Calculated properties

Calculations on an isolated slab with 5 metal-atom layers built from bulk ferroelectric Pca21 HfO2 in the (101) orientation (polar axis ∥ c, adsorbate-free) with r2SCAN+rVV10 (remark: the same calculation in HSE06 missed its lab check; it may have no barrier to the lower form; only metastable; the k-mesh can miss a band edge) yield a bulk-referenced ionization potential of the positively polarized surface of 6.18 eV and an IP (bulk VBM, P⁻ surface) of 7.38 eV.

Calculations on a suspended (110)-oriented film, 1.78 nm in thickness, of Mo [#229] (thickness: 8 atomic layers, top-side adsorbate: ordered N at 7.1 atoms/nm², temperature: 300 K, transport direction: [001]) with RPBE on rescaled r2SCAN geometries (remark: not checked against measurements) yield a Sharvin conductance per width GSh/W at a Fermi-level offset of -0.2 eV of 21.4 G₀/nm, a Sharvin conductance per width GSh/W at a Fermi-level offset of -0.1 eV of 21.2 G₀/nm, a Sharvin conductance per width GSh/W at a Fermi-level offset of +0.1 eV of 20.3 G₀/nm and a Sharvin conductance per width GSh/W at a Fermi-level offset of +0.2 eV of 21.8 G₀/nm.

With r2SCAN meta-GGA, we obtain for Se at the Σ5 (310)[001] symmetric tilt grain boundary in fcc Cu (one solute atom per 0.81 nm²) (remark: only its sign was checked against measurements) a ΔW_sep per solute atom (Rice-Wang), solute at the most stable site of either fracture surface, negative for embrittlement of -1.97 eV and a ΔW_sep (solute at its lowest-energy fracture-surface site) of -0.39 J m⁻².

With optB88-vdW//r2SCAN+rVV10, we obtain for the reaction Si-H* + MoOCl4 → Si-Cl* + MoHOCl3 on silicon (100) surface, 2×1 dimer reconstruction, with one hydrogen atom on each dimer atom (lateral cell area: 1.18 nm²) (remark: not checked against measurements) a reaction energy before product desorption, relative to the separated reactants of -0.61 eV, a reaction energy from the separated reactants to the separated products of -0.20 eV and a ΔE_des (gaseous product) of 0.41 eV.

Calculations on the initial uptake of tricarbonyl(trimethylenemethane)ruthenium after the inhibitor 3-hexyne (100 Pa; a layer with a one-molecule gap in each cell wherever it stays) on pristine Ru(0001) compared to a-SiO2 with a surface OH density of 4.1 per nm² (partial pressure of the precursor: 10 Pa) with transition-state theory on r2SCAN+rVV10 (no better than guessing on published processes) (remark: this method missed its lab check on sticking probabilities; first steps on ideal surfaces, not a film's selectivity; one patch of a glass that a learned potential made; the reference surface relaxed to a lower form; the slab has a lower form; this approach missed its lab check on selectivity; uptake on Ru(0001) is rough) yield a log10 of the relative uptake rate on Ru(0001) versus SiO2 at 150 °C of -4.7.

With LDA on r2SCAN+rVV10 geometries, we obtain for a free-standing (010) film of 8 cation layers cut from polar orthorhombic (Pca21) Hf0.5Zr0.5O2 (polar axis c, Hf and Zr in alternate planes, with 2 H2O taken up on each face per 27 Å² cell) (remark: not checked against measurements) a formation energy relative to monoclinic P21/c bulk and gas-phase H2O at 0 K of -44.0 meV per cation and an E(parent bulk) − E(monoclinic P21/c bulk) of 43.3 meV per cation.

Calculations on Al replacing Sn in rutile O2Sn (lowest-energy configuration for each charge state) with HSEsol (remark: the supercell may bias an open shell's anisotropy; not checked against measurements) yield a minimum principal component of the elastic dipole tensor for q = 0 (positive = expansive) of -13.5 eV, a median of the three elastic dipole tensor eigenvalues for the defect with charge 0 (positive when the crystal tends to expand) of -12.7 eV and a maximum eigenvalue of the elastic dipole tensor Pij for q = 0 (positive = expansive) of -3.7 eV.

With CCSD(T)//PBE0-D3(BJ), we obtain for the gas-phase reaction SiCl3(NiPr2) → SiHCl3 + iPrN=CMe2 (remark: not checked against measurements) an enthalpy of activation, ΔH‡, at T = 298 K for one step of 280.1 kJ/mol.

With r2SCAN (VASP), we obtain for germanium replacing antimony at the intrinsic stacking fault on the (111) plane in AlSb [#216] (charge state -1) (remark: not checked against measurements; uncertain by about 0.005 eV from the potential step across the fault) a dopant segregation energy at the site closest to the fault plane, taken from the side of the polar fault with the lower dopant energy, negative values meaning segregation is favored of 0.037 eV and a minimum segregation energy over sites near the planar fault, for the side of the polar fault on which the defect has the lower energy, negative if bound to the fault of 0.013 eV.

With B2GP-PLYP-D3(BJ)//ωB97X-D3(BJ), we obtain for the gas-phase dissociative electron attachment e⁻ + Co(OMe)2 → Co(OMe)⁻ + OCH3 (remark: not checked against measurements) a thermodynamic threshold (T = 0 K) of 2.78 eV.

Calculations on interstitial O in a stack of amorphous SiO2 between Mo(110) electrodes with 1.8 more O per nm² (7.3 Å from the electrode's outer plane at interface 1, in the amorphous SiO2, 8.9×10¹³ per cm²) with HSE06 hybrid DFT (remark: one site in one model; includes another atom's leaving its site; only metastable here; includes a wider rearrangement of the stack; a lone defect's would differ; only one void was searched; not checked against measurements) yield a defect formation energy, EF set by the metal electrode, μ from the total energy of the O2 molecule of 0.43 eV.

Calculations on the reaction N2H4 → NH2* + NH2* (dissociative adsorption) on bare Ru(0001) (1.01 nm² cell) with RPBE//r2SCAN+rVV10 (remark: r2SCAN+rVV10 missed its lab check on barriers) yield an energy barrier measured from the adsorbed state of 0.29 eV, a ΔETS with reactants at infinite separation as reference of -0.47 eV and a ΔE‡_rev of 1.84 eV.

With r2SCAN meta-GGA, we obtain for a Zn atom (bonded to 4 O; 3.26 Å from the defect) at interstitial H (charge -1; as a hydroxyl; nearest metals Zn at 2.4 Å, Zn at 2.5 Å, In at 2.7 Å, Zn at 2.8 Å and Zn at 3.3 Å) in amorphous In-Ga-Zn oxide (In:Ga:Zn = 1:1:2) (remark: not checked against measurements; a learned potential made the glass; metals trap two of the electrons, and in HSE06 such forms are almost never as stable as charge +1; includes a lasting rearrangement of the glass; without the cell's charged background, about 0.2 eV higher per unit of positive charge; with the core hole its sign may differ) a Zn 1s XPS binding energy shift (initial-state approximation) referenced to the mean of all Zn sites in the defect-free film of -0.07 eV and an initial-state Zn 1s core-level binding energy shift relative to the same atom in the defect-free structure of -0.02 eV.

With ωB97M-V/SMD//B3LYP-D4, we obtain for the aqueous cleavage of the Si-N bond of Si(NH2)3-NHSiH3 (a cluster model of silicon nitride) by HO2⁻ (keeping its O-O bond) (3 added explicit waters, c(etchant) = 1 mol/L, along the associative path) (remark: this method missed its lab check; ωB97M-V's Si-N barriers are far below those from measured etch rates) an activation free energy at 25 °C (largest rise from the reactants or any earlier minimum) of 62.7 kJ/mol, a log₁₀(k_TST/s⁻¹) per bond (25 °C, [etchant] = 1 M) of 1.8 and a log_10 of the per-bond second-order Eyring rate constant (M⁻¹ s⁻¹) at 25 °C in the dilute limit of 1.8.

With B3LYP-D4/C-PCM with 12 explicit outer waters, we obtain for aqueous [Ag(C2O4)(H2O)2]⁻ (roughly tetrahedral, singlet, ligand bound by 2 carboxyl O; ligand, in any protonation state: oxalate) an average distance from silver to the coordinated carboxyl oxygen of 2.368 angstrom, an average Ag–OH₂ bond length of 2.405 angstrom, a number of H-bonds donated to outer-shell waters of 4 and a H-bond count with outer waters (solute as acceptor) of 6.

Calculations on an isolated [110] wire in vacuum, 0.47 nm in diameter, of MoSi2 [#139] (wire stoichiometry Mo2Si4, 6 atoms in the 1D unit cell) with RPBE on rescaled r2SCAN geometries (remark: partly reconstructed from the ideal cut; functionals differ widely on its moments; its moments gain little, and may vanish with more k-points) yield a DOS at EF of 0.692 states/(eV atom).